Q: What does r2SCAN+rVV10 give for an isolated slab with 12 metal-atom layers built from bulk P21/c HfO2 in the (010) orientation (adsorbate-free) (remark: not checked against measurements)?
A: The surface stress along the cell's 5.09 Å edge (positive if tensile) is 0.95 N/m, the surface stress perpendicular to the cell's 5.09 Å edge (positive if tensile) is 5.01 N/m and the magnitude of the shear surface stress along the cell's 5.09 Å edge is 0.32 N/m.